DFT results

LDA gives the neutral V_Ag defect (site 2 of 2) in AgBr3Rb [#87] (30-atom cell) a density of states within about 0.4 eV of the Fermi level of 0.464 states/eV per atom.

r²SCAN gives the Pb_In defect in InNi4Pd [#216] (1 in 4) a density of states within about 0.4 eV of the Fermi level of 1.078 states/eV per atom.

optB88-vdW gives Ag6Pd2Ru [#71] a density of states within about 0.4 eV of the Fermi level of 0.695 states/eV per atom, a spin polarisation near the Fermi level of -42.14 % and a largest spin moment on one atom of 1.405 μB.

HSE06 predicts that the neutral Ag_Ti defect (next to 3 Ag, 5 Al, 4 Cu and 4 Ti) in AgAl2CuTi2 [#38] (36-atom cell) has a density of states within about 0.4 eV of the Fermi level of 0.378 states/eV per atom, a spin polarisation near the Fermi level of 3.58 %, a net spin moment of the cell of 15.52 μB and a largest spin moment on one atom of 1.309 μB.

LDA predicts that Ge4N3Sc10 [#139] has a density of states within about 0.4 eV of the Fermi level of 0.611 states/eV per atom.

r²SCAN predicts that ScPd7P2 [I4/mmm] has a density of states within about 0.4 eV of the Fermi level of 0.361 states/eV per atom.

r²SCAN predicts that the neutral Ga_i defect in Ag2GaSnSr [#44] (25-atom cell) has a density of states within about 0.4 eV of the Fermi level of 0.331 states/eV per atom.

r²SCAN gives the neutral V_Ti defect (site 5 of 5) in GeSi7Ti6Zr2 [#8] (32-atom cell) a density of states within about 0.4 eV of the Fermi level of 0.442 states/eV per atom.

LDA+SOC predicts that FeCoB2 [Amm2] has a density of states within about 0.4 eV of the Fermi level of 0.836 states/eV per atom, a largest spin moment on one atom of 0.588 μB and a largest orbital moment on one atom, in size of 0.006 μB.

HSE06 predicts that the neutral V_Mo defect (site 2 of 2) in Mo2N4TaW [#5] (24-atom cell) has a density of states within about 0.4 eV of the Fermi level of 0.233 states/eV per atom.

optB88-vdW predicts that the W_Sc defect in Ag3ScZn2 [#194] (1 in 6) has a density of states within about 0.4 eV of the Fermi level of 0.511 states/eV per atom.

r²SCAN gives a neutral Sn vacancy (10-fold site) in Sr3In8Sn3 [C2/m] (28-atom cell) a density of states within about 0.4 eV of the Fermi level of 0.374 states/eV per atom.

r²SCAN gives the neutral Ta_Ni defect in Ni2Ta3 [#139] (25-atom cell) a density of states within about 0.4 eV of the Fermi level of 0.809 states/eV per atom.

r²SCAN predicts that the neutral V_Ni defect (site 4 of 4) in Hf2MnNi9 [#123] (48-atom cell) has a density of states within about 0.4 eV of the Fermi level of 0.486 states/eV per atom, a spin polarisation near the Fermi level of -25.78 %, a net spin moment of the cell of 22.09 μB and a largest spin moment on one atom of 3.876 μB.

GGA-PBEsol gives the P_Sn defect (6-fold site) in AgIn3S8Sn2 [#160] (1 in 4) a density of states within about 0.4 eV of the Fermi level of 0.120 states/eV per atom.

BEEF-vdW predicts that the Pb_Hf defect in ordered Hf0.25Zr0.75N [#187] (1 in 4) has a density of states within about 0.4 eV of the Fermi level of 0.288 states/eV per atom.

r2SCAN+rVV10 gives the neutral Ni_Al defect (next to 2 Al, 8 Cu and 2 Ti) in Al2Cu4NiTi [#47] (32-atom cell) a density of states within about 0.4 eV of the Fermi level of 0.576 states/eV per atom.

optB88-vdW predicts that CoCuLaP2 [#119] has a density of states within about 0.4 eV of the Fermi level of 0.625 states/eV per atom.

GGA-PBEsol gives the neutral C_i defect in Ta5Ti2 [#139] (35-atom cell) a density of states within about 0.4 eV of the Fermi level of 1.360 states/eV per atom.

GGA-PBEsol predicts that AgAuPdSn2 [#156] has a density of states within about 0.4 eV of the Fermi level of 0.334 states/eV per atom.

HSE06 gives the In_Ir defect (site 2 of 2) in Al16Ir7Ti6 [#225] (1 in 7) a density of states within about 0.4 eV of the Fermi level of 0.205 states/eV per atom.

GGA-PBEsol gives the (100) surface of CoCrAs2 [Pmn21] (6.9 Å film) a density of states within about 0.4 eV of the Fermi level of 0.866 states/eV per atom, a spin polarisation near the Fermi level of 19.82 % and a largest spin moment on one atom of 2.693 μB.

HSE03 gives a neutral Sr vacancy in SrPd4Si [Pmma] (24-atom cell) a density of states within about 0.4 eV of the Fermi level of 0.311 states/eV per atom.

GGA-PBEsol predicts that the N_C defect in CGeMn3 [#140] (1 in 8) (remark: doubtful) has a density of states within about 0.4 eV of the Fermi level of 0.657 states/eV per atom, a spin polarisation near the Fermi level of -3.38 %, a net spin moment of the cell of 7.049 μB and a largest spin moment on one atom of 1.857 μB.

r2SCAN+D3(BJ) gives P substituting for Te (site 1 of 4) in PtSTe [Pm] (1 in 8) a density of states within about 0.4 eV of the Fermi level of 0.246 states/eV per atom.

LDA gives the neutral V_Ni defect in H3LiNi [#221] (40-atom cell) a density of states within about 0.4 eV of the Fermi level of 0.132 states/eV per atom.

GGA-PBEsol predicts that the Sr_Sc defect in AlB2-type scandium diboride (25% Sr) has a density of states within about 0.4 eV of the Fermi level of 0.361 states/eV per atom.

HSE06 gives the neutral Ag_Pd defect in Ag3Pd [#194] (24-atom cell) a density of states within about 0.4 eV of the Fermi level of 0.199 states/eV per atom.

HSE06 predicts that the Ni_Au defect in AlAu2Ca [#194] (25% Ni) has a density of states within about 0.4 eV of the Fermi level of 0.386 states/eV per atom.

TM gives the neutral Pd_Sb defect (site 3 of 3) in PdPt3Sb4Sr2 [#115] (30-atom cell) a density of states within about 0.4 eV of the Fermi level of 0.474 states/eV per atom.

LDA+U predicts that a neutral O vacancy in AmOCl [P4/nmm] (24-atom cell) (remark: doubtful) has a density of states within about 0.4 eV of the Fermi level of 0.305 states/eV per atom and a spin polarisation near the Fermi level of 99.99 %.

LDA gives the Mo_Cr defect in Al6CrHf [#123] (1 in 4) a density of states within about 0.4 eV of the Fermi level of 0.441 states/eV per atom, a spin polarisation near the Fermi level of 16.10 %, a net spin moment of the cell of 4.351 μB and a largest spin moment on one atom of 1.752 μB.